When InMg4Ba (space group Cmcm) is calculated with DFT-r2SCAN, the ħω_p is 3.37 eV, the Fermi-surface rms average of v_F is 4.88 ×10⁵ m/s, the resistivity–mean free path product (ρλ) is 22.9 ×10⁻¹⁶ Ω m², the smallest principal plasma frequency is 2.79 eV, the largest intraband plasma frequency is 4.18 eV and the ρ × λ (best axis) is 16.2 ×10⁻¹⁶ Ω m².